DFT results

HISS+SOC predicts that YSc5S6(010) surface in C2/m, monoclinic (16.5 Å thick film) has a density of electronic states g(E) within roughly 0.2 eV on either side of the Fermi level of 0.330 states/eV per atom. HSE06 gives the (010) surface of Ba2PdPH in P21/m (8.8 Å film) a surface energy of 0.50 J/m2. r²SCAN+D3(BJ) predicts that a P-for-Se substitution (site 1 of 6) in NbMo3Se6Te2 in P1, triclinic (sublattice concentration 1/12) has a substitution energy E_sub of 1.17 eV. PBEsol gives an O-for-F substitution (site 1 of 2) in Fr2KCdF6 in I4/m, tetragonal (sublattice concentration 1/18) a substitution energy E_sub of 3.64 eV. r²SCAN+rVV10 gives a neutral Ru vacancy (site 1 of 3) in WMoRu5Co in Amm2 (32-atom cell) a density of electronic states g(E) within roughly 0.4 eV on either side of the Fermi level of 0.905 states/eV per atom. r²SCAN predicts that Ba4Ca8Al3Pb in Cm, monoclinic has a formation energy from the elements of -0.22 eV per atom. PBEsol+SOC gives GdPdBi in F-43m a density of electronic states g(E) within roughly 0.2 eV on either side of the Fermi level of 0.945 states/eV per atom, a maximum local spin moment of 6.759 μB and a maximum on-site orbital magnetic moment (absolute value) of 0.072 μB. PBEsol gives the (10-10) surface of TiPd7Cu4 in P-3m1 (11.1 Å film) (remark: doubtful: the cell's symmetry or starting geometry may have kept it from a lower structure) a density of electronic states g(E) within roughly 0.2 eV on either side of the Fermi level of 0.551 states/eV per atom. GAM predicts that an Ag-for-Pt substitution (10-fold site) in CaPt4Ga6 in P-6m2, hexagonal (sublattice concentration 1/12) (remark: doubtful: it includes the strain energy of another functional's geometry) has a substitution energy E_sub of 1.48 eV. SCAN gives a Ti-for-Sn substitution in 1T-SnSe2 in P-3m1, trigonal (sublattice concentration 1/9) (remark: doubtful: it includes the strain energy of another functional's geometry) a substitution energy E_sub of -2.08 eV. r²SCAN gives neutral B in an interstitial position in Sr2Ir3CuGa4 in P-4m2, tetragonal (30-site supercell, all Δμ = 0 relative to the elemental phases) a formation energy E_f of 0.76 eV. PBEsol gives a vanadium-for-Pt substitution (next to 3 Se and 3 Te) in a sheet of Pt3Se4Te2 (sublattice concentration 1/9) (remark: doubtful) an EA of 4.63 eV. BEEF-vdW gives neutral Sr on the Ba site (site 2 of 4) in Ba9SrCa2 in P4/mmm, tetragonal (simulation box of 24 atoms) a density of electronic states g(E) within roughly 0.4 eV on either side of the Fermi level of 1.516 states/eV per atom. PBEsol gives K2Ge2F4ICl in Pm, monoclinic a D_calc of 3.033 g/cm³, an avg. NN distance rNN of 2.177 Å, an a of 5.957 Å, a unit-cell edge length b of 6.112 Å, a unit-cell edge length c of 7.328 Å and a conventional unit-cell parameter β of 108.6 degrees. PBEsol+SOC predicts that the (110) surface of PuSb2 in Cmce (6.5 Å film) has a magnetic moment of 1.53 μB per atom. rev-vdW-DF2 predicts that Sn2TiTe6 in P-31m, trigonal has a calculated energy gap of 0.00 eV.